DFT results

We ran harmonic transition-state theory on r2SCAN+rVV10//rev-vdW-DF2 on COOH* → CO* + OH* on Co/Si-terminated CoSi(100) (remark: the same calculation in rev-vdW-DF2 missed its lab check on barriers; the energy of spin polarization is rev-vdW-DF2's; the saddle is mainly another motion than the bond's breaking; the slab's lower magnetic state isn't used) and found that its base-10 logarithm of the per-site reverse rate constant in s⁻¹ at 300 °C and unit coverages is -5.3. When an O atom (bonded to 1 In and 2 Ga; 2.69 Å from the defect) at an O vacancy holding one H (charge +1; as H on metal; the missing O was bonded to 3 In and 1 Ga; nearest metals In at 2.0 Å, In at 2.2 Å, In at 2.3 Å, Ga at 2.9 Å and In at 3.7 Å) in amorphous In-Ga oxide (In:Ga = 3:1) is calculated with LAK on r2SCAN geometries (remark: such values missed their lab check; a learned potential made the glass), the ¹⁷O quadrupole coupling constant (C_Q) is 6.07 MHz. We ran r2SCAN+rVV10 on the reaction OH* + FC6H4NH2 → C6H5FN* + H2O on a-Al₂O₃ with a surface OH coverage of 7.2 per nm² (1.11 nm² surface unit cell) (remark: one patch of a glass that a learned potential made; the slab has a lower form) and found that its partial charge of the reacting Al atom at the transition state from Bader analysis is 2.58 e, its partial charge of the reacting O atom at the transition state from Bader analysis is -1.30 e, its partial charge of the reacting N atom at the transition state from Bader analysis is -1.41 e and its partial charge of the reacting H atom at the transition state from Bader analysis is 0.57 e. We ran ωB97M-V/SMD//B3LYP-D4 on Si–N bond cleavage by aqueous OH⁻ in the silicon nitride cluster model SiF₃-N(SiH₃)₂ (explicit solvation by 3 further H2O, 1 mol dm⁻³ etchant, by an associative mechanism) (remark: this method missed its lab check) and found that its ΔE_elec of the reactant complex vs. separated reactants is -26.0 kJ mol⁻¹, its ΔEel (separated reactants → INT1 adduct) is -165.2 kJ mol⁻¹, its electronic energy of TS2 (Si–O bond formation) relative to separated reactants is -122.6 kJ mol⁻¹, its electronic energy of the second intermediate (adduct) relative to the isolated reactants is -131.6 kJ mol⁻¹, its electronic energy of the third transition state relative to the separated reactants (Si-N breaks and 2 H transfers) is -71.6 kJ/mol and its electronic energy ΔE of the product complex referenced to the free reactants is -179.3 kJ mol⁻¹. We ran DFT-r2SCAN on an O atom (neighbours Zn at 1.96 Å (which has 4 O), Zn at 2.02 Å (5 O), In at 2.13 Å (6 O), In at 2.16 Å (6 O)) in non-crystalline In–Ga–Zn oxide with [In]:[Ga]:[Zn] = 5:1:3 (sample 2, generated by quenching, no defect introduced) (remark: not checked against measurements; a learned potential made the glass) and found that its O 1s XPS binding energy shift (initial-state approximation) referenced to the mean of all O sites in the defect-free film is -0.16 eV. We ran r2SCAN+rVV10 on the reaction O-H* + Hf(NMe2)4 → O-Hf(NMe2)3* + HNMe2 (with further changes of bonds; Hf(NMe2)4 = tetrakis(dimethylamido)hafnium) on 4H-SiC(0001), with one OH on each top Si atom (0.98 nm² cell) (remark: not checked against measurements; includes a surface proton's move; on the hexagonally stacked one of this polytype's two terraces) and found that its annealed-surface reaction energy, separated reactants to separated products is -3.14 eV. We ran DFT-r2SCAN on the Oᵢ defect in gallium mononitride (lowest formation energy configuration for each q) (remark: not checked against measurements) and found that its V_rel (q = -2, EF = VBM) is 10.6 Å³, its relaxation volume at charge -2, Fermi level at the bottom of the conduction band is -0.8 Å³, its change in formation energy per unit tensile biaxial strain in the (001) plane for charge state -2 with the Fermi level at the valence band maximum is -125 meV/% and its strain coefficient of the formation energy for uniaxial stress along [100], tension positive, charge state q = -2, EF = VBM is -42 meV/%. We ran r2SCAN+rVV10 on a single Ru adatom on Rh(111) with a quarter monolayer of I (remark: not checked against measurements; the adatom is metastable, as it's lower once it enters or rearranges the surface; functionals disagree on its spin; the slab's magnetism may be an artefact; the added element's arrangement is assumed) and found that its lowest hopping diffusion barrier is 0.315 eV.